Simulation summary

Calculations on SrCuSbTe3 (P21/m) with HSE06 yield a calculated E_gap of 1.07 eV.